DFT results

tetragonal HoPo (I4/mmm, no. 139), (001)-plane biaxial strain: +3%, cell clamped out of plane
functional: PBEsol
remark: doubtful: the cells may be in different spin or electronic states, so their differences needn't come from the stated change
mean density of states in a window of roughly ±0.4 eV centred on EF: 2.679 states/eV per atom
largest atomic spin magnetic moment: 3.313 μ_B
energy difference ΔE with respect to the unstrained lattice: 30.51 meV per atom

cubic CoNi5O8 (F-43m, no. 216)
functional: r2SCAN
remark: doubtful: the cells may be in different spin or electronic states, so their differences needn't come from the stated change
mean density of states in a window of roughly ±0.4 eV centred on EF: 0.802 states/eV per atom
spin polarization P close to the Fermi level: 23.52 %
largest atomic spin magnetic moment: 2.357 μ_B

Ag12In3Sn (P4/mmm)
functional: optB88-vdW
mean density of states in a window of roughly ±0.4 eV centred on EF: 0.299 states/eV per atom

trigonal NbMn3Ga2C2 (P3m1, no. 156), spin-unpolarized
functional: SOGGA
mean density of states in a window of roughly ±0.4 eV centred on EF: 1.026 states/eV per atom

Hf2NbTe6 (P-31m), P-31m order with 67% unlike pairs
functional: r2SCAN
mean density of states in a window of roughly ±0.4 eV centred on EF: 0.507 states/eV per atom

orthorhombic TaCo6Ge5 (Cmmm, no. 65)
functional: r2SCAN
mean density of states in a window of roughly ±0.4 eV centred on EF: 0.371 states/eV per atom
spin polarization P close to the Fermi level: 41.43 %
largest atomic spin magnetic moment: 1.192 μ_B

tetragonal GdCo2Ge2 (I4/mmm, no. 139), shear strain of +4.5% between the [001] and [100] directions
functional: r2SCAN
remark: doubtful
mean density of states in a window of roughly ±0.4 eV centred on EF: 0.503 states/eV per atom
energy difference ΔE with respect to the unstrained lattice: 3.087 meV per atom
shear stress τ: 4.352 GPa

HfPtGe (Pnma), on the lattice of WPtGe
functional: PBEsol
mean density of states in a window of roughly ±0.4 eV centred on EF: 0.334 states/eV per atom
polycrystalline shear modulus in the Voigt-Reuss-Hill approximation: 100.3 GPa
VRH Young's modulus: 269.3 GPa
Poisson's ratio from the Hill-averaged bulk and shear moduli: 0.343
polycrystalline longitudinal sound velocity: 5.050 km s⁻¹
polycrystalline transverse sound velocity: 2.470 km s⁻¹

tetragonal Sr2Cu2BiSb (P-4m2, no. 115), with the lattice vectors of Ca2Cu2BiSb
functional: BEEF-vdW
mean density of states in a window of roughly ±0.4 eV centred on EF: 0.070 states/eV per atom

hexagonal Zr5Sb4 (P6_3/mcm, no. 193), -2% equibiaxial strain in (11-20)
functional: rSCAN
mean density of states in a window of roughly ±0.4 eV centred on EF: 0.556 states/eV per atom

1T-VTe2 (P-3m1), spins ferromagnetic
functional: MS-PBEl
mean density of states in a window of roughly ±0.4 eV centred on EF: 0.612 states/eV per atom
spin polarization P close to the Fermi level: 62.98 %
largest atomic spin magnetic moment: 1.512 μ_B

Nb2Sn2S7Se (P3m1), at 1 GPa
functional: rVV10
mean density of states in a window of roughly ±0.4 eV centred on EF: 0.363 states/eV per atom

orthorhombic Mg4La2AuAg (Amm2, no. 38), +3.6% equibiaxial strain in (010)
functional: PBEsol
mean density of states in a window of roughly ±0.4 eV centred on EF: 0.697 states/eV per atom
energy difference ΔE with respect to the unstrained lattice: 9.118 meV per atom
direction-averaged in-plane stress σip (positive for tension): 1.487 GPa

trigonal HfZrFe4 (P-3m1, no. 164)
functional: r2SCAN
mean density of states in a window of roughly ±0.4 eV centred on EF: 0.516 states/eV per atom
spin polarization P close to the Fermi level: 3.04 %
polycrystalline shear modulus in the Voigt-Reuss-Hill approximation: 87.08 GPa
VRH Young's modulus: 216.8 GPa
C11: 269.1 GPa
C12: 78.76 GPa

monoclinic Hf2ZrSnTe6S2 (P2/m, no. 10), with the lattice vectors of Hf2TiSnTe6S2
functional: HSE06
mean density of states in a window of roughly ±0.4 eV centred on EF: 0.167 states/eV per atom

Hf3TiFe8 (R3m), -0.75% biaxial strain in the (10-10) plane
functional: PBEsol
remark: doubtful
mean density of states in a window of roughly ±0.4 eV centred on EF: 0.976 states/eV per atom
spin polarization P close to the Fermi level: -11.81 %
largest atomic spin magnetic moment: 1.731 μ_B
energy difference ΔE with respect to the unstrained lattice: 1.596 meV per atom
direction-averaged in-plane stress σip (positive for tension): -2.535 GPa